## CsAgO (space group I4/mmm), neutral Cu interstitial, 36-atom cell
PBEsol results
net spin moment of the cell: 1 μB
largest spin moment on one atom: 0.181 μB